Calculated properties

ScYN2 (space group C2, monoclinic), neutral Y on the Sc site (Y_Sc) (site 1 of 3), 36-atom cell, from the pure elements by BLYP (remark: doubtful: it includes the strain energy of another functional's geometry) => E_f 0.68 eV